Computed values

Mg<sub>2</sub>Zn<sub>3</sub>Se<sub>4</sub>Te (space group R3m), (11-20) facet, 6.2 Å thick film / GGA-PBEsol / electron affinity χ 3.59 eV
ordered Sc<sub>2</sub>Te<sub>1.75</sub>Se<sub>1.25</sub> (space group Pm) / AM05 (remark: doubtful: it includes the strain energy of another functional's geometry) / ΔE<sub>f</sub> -1.35 eV atom⁻¹
Mn<sub>2</sub>Ni (space group Pnma), neutral vacancy on the Mn sublattice (V<sub>Mn</sub>) (site 1 of 2), supercell of 24 atoms / GGA-PBEsol (remark: doubtful) / mean radial displacement of the defect's first coordination shell (positive outward) -0.027 Å / maximum host-atom displacement 0.124 Å
GeAsSe, P substituting for As in a sheet, 1 in 12 / HSE / E<sub>vac</sub> − E<sub>VBM</sub> 5.37 eV